DFT results

## monoclinic Cu1 Ga3 Nd3 (C2/m, #12)
DFT-r2SCAN results
intrinsic resistivity at 300 K: 144.1 μΩ-cm

## rock-salt YS (Fm-3m)
DFT-r2SCAN results
intrinsic resistivity at 300 K: 24.1 μΩ-cm

## tetragonal As5 Th1 Y4 (I4/m, #87)
DFT-r2SCAN results
intrinsic resistivity at 300 K: 18.3 μΩ-cm

## orthorhombic Ba1 Pd5 Sn3 (Cmcm, #63)
DFT-r2SCAN results
intrinsic resistivity at 300 K: 46.3 μΩ-cm